Computed values

Calculations on monoclinic LiH₄PCO₃ [P2₁/c, monoclinic] with HSE06+D3 yield an avg. distance from P to its 4 NNs of 1.594 Å.